Calculated properties

phonons alone in r2SCAN, at 300 K predicts that LiPdCu4 (Cmmm) has a mean free path of conduction electrons at room temperature with the r2SCAN meta-GGA of 31.9 nm.
phonons alone in r2SCAN, at 300 K gives Th2SnON (I-4m2) a mean free path of conduction electrons at room temperature with the r2SCAN meta-GGA of 6.2 nm.
phonons alone in r2SCAN, at 300 K gives Cs<sub>2</sub>Cd<sub>2</sub>SnSb (cesium cadmium tin antimonide) (P4mm) a mean free path of conduction electrons at room temperature with the r2SCAN meta-GGA of 9.1 nm.
phonons alone in r2SCAN, at 300 K predicts that LiRhIn<sub>2</sub> intermetallic (Fm-3m) has a mean free path of conduction electrons at room temperature with the r2SCAN meta-GGA of 11.3 nm.
phonons alone in r2SCAN, at 300 K gives θ-CuGa<sub>2</sub> (P4/mmm) a mean free path of conduction electrons at room temperature with the r2SCAN meta-GGA of 14.1 nm.
phonons alone in r2SCAN, at 300 K gives YbAlSi (Cmcm) a mean free path of conduction electrons at room temperature with the r2SCAN meta-GGA of 8.1 nm.
phonons alone in r2SCAN, at 300 K gives Sc<sub>3</sub>InO (scandium indium oxide) (Pm-3m) a mean free path of conduction electrons at room temperature with the r2SCAN meta-GGA of 4.7 nm.
phonons alone in r2SCAN, at 300 K gives LaNiRhAs2 (P4/nmm) a mean free path of conduction electrons at room temperature with the r2SCAN meta-GGA of 3.5 nm.
phonons alone in r2SCAN, at 300 K gives lanthanum osmium platinum silicide (LaOsPtSi2) (I-4m2) a mean free path of conduction electrons at room temperature with the r2SCAN meta-GGA of 12.1 nm.
phonons alone in r2SCAN, at 300 K gives Sr3Cu4 (R-3m) a mean free path of conduction electrons at room temperature with the r2SCAN meta-GGA of 16.2 nm.
phonons alone in r2SCAN, at 300 K gives Sc<sub>4</sub>N<sub>3</sub>S (R-3m) a mean free path of conduction electrons at room temperature with the r2SCAN meta-GGA of 14.1 nm.
phonons alone in r2SCAN, at 300 K predicts that TcSi (technetium silicide) (P2<sub>1</sub>3) has a mean free path of conduction electrons at room temperature with the r2SCAN meta-GGA of 2.4 nm.
phonons alone in r2SCAN, at 300 K gives LaIrSiH (P4/nmm) a mean free path of conduction electrons at room temperature with the r2SCAN meta-GGA of 5.2 nm.
phonons alone in r2SCAN, at 300 K predicts that rock salt ThGe has a mean free path of conduction electrons at room temperature with the r2SCAN meta-GGA of 24.5 nm.
phonons alone in r2SCAN, at 300 K gives SrPtAl<sub>4</sub>Si<sub>2</sub> (strontium platinum aluminum silicide) (P4/mmm) a mean free path of conduction electrons at room temperature with the r2SCAN meta-GGA of 12.1 nm.
phonons alone in r2SCAN, at 300 K predicts that Os<sub>2</sub>Au<sub>3</sub>Al<sub>3</sub> intermetallic (P4/mmm) has a mean free path of conduction electrons at room temperature with the r2SCAN meta-GGA of 11.8 nm.
phonons alone in r2SCAN, at 300 K predicts that Hf<sub>4</sub>Sn<sub>2</sub>B<sub>2</sub>C (R-3m) has a mean free path of conduction electrons at room temperature with the r2SCAN meta-GGA of 10.8 nm.
phonons alone in r2SCAN, at 300 K gives Li4RuH5 (I4/m) a mean free path of conduction electrons at room temperature with the r2SCAN meta-GGA of 15.4 nm.
phonons alone in r2SCAN, at 300 K gives Sc<sub>3</sub>AsS<sub>2</sub> (Immm) a mean free path of conduction electrons at room temperature with the r2SCAN meta-GGA of 5.4 nm.
phonons alone in r2SCAN, at 300 K predicts that NiSi (nickel silicide) (Pmmn) has a mean free path of conduction electrons at room temperature with the r2SCAN meta-GGA of 15.5 nm.
phonons alone in r2SCAN, at 300 K gives CsIr<sub>2</sub>As<sub>2</sub> (cesium iridium arsenide) (I4/mmm) a mean free path of conduction electrons at room temperature with the r2SCAN meta-GGA of 10.7 nm.
phonons alone in r2SCAN, at 300 K predicts that Re<sub>3</sub>Os intermetallic (P6<sub>3</sub>/mmc) has a mean free path of conduction electrons at room temperature with the r2SCAN meta-GGA of 5.4 nm.
phonons alone in r2SCAN, at 300 K gives LaMg<sub>2</sub>As<sub>2</sub> (lanthanum magnesium arsenide) (P-3m1) a mean free path of conduction electrons at room temperature with the r2SCAN meta-GGA of 3.8 nm.
phonons alone in r2SCAN, at 300 K predicts that MgTi<sub>3</sub>N<sub>4</sub> (magnesium titanium nitride) (Cmmm) has a mean free path of conduction electrons at room temperature with the r2SCAN meta-GGA of 3.9 nm.
phonons alone in r2SCAN, at 300 K gives NaIn2 (Cmcm) a mean free path of conduction electrons at room temperature with the r2SCAN meta-GGA of 6.9 nm.
phonons alone in r2SCAN, at 300 K gives Pt<sub>2</sub>CuIn intermetallic (I4/mmm) a mean free path of conduction electrons at room temperature with the r2SCAN meta-GGA of 30.3 nm.
phonons alone in r2SCAN, at 300 K gives LaNi<sub>2</sub>B<sub>2</sub>C (I4/mmm) a mean free path of conduction electrons at room temperature with the r2SCAN meta-GGA of 8.2 nm.
phonons alone in r2SCAN, at 300 K predicts that NiSi2 (Fm-3m) has a mean free path of conduction electrons at room temperature with the r2SCAN meta-GGA of 14.0 nm.
phonons alone in r2SCAN, at 300 K gives LiPtSb (lithium platinum antimonide) (F-43m) a mean free path of conduction electrons at room temperature with the r2SCAN meta-GGA of 7.9 nm.
phonons alone in r2SCAN, at 300 K predicts that Y2Ni2Ga (Immm) has a mean free path of conduction electrons at room temperature with the r2SCAN meta-GGA of 4.9 nm.
phonons alone in r2SCAN, at 300 K predicts that Mg<sub>2</sub>Ni<sub>2</sub>Ga<sub>3</sub>Al intermetallic (Cm) has a mean free path of conduction electrons at room temperature with the r2SCAN meta-GGA of 11.9 nm.
phonons alone in r2SCAN, at 300 K predicts that ScPtZn intermetallic (Cmcm) has a mean free path of conduction electrons at room temperature with the r2SCAN meta-GGA of 9.8 nm.